With PBEsol, we obtain for interstitial Cu at the (10-12) twin boundary in WC-type TaN (one solute atom per 0.69 nm²) (remark: not checked against measurements) a segregation energy from an interstitial site in bulk TaN (negative if bound) (most stable site) of -5.19 eV.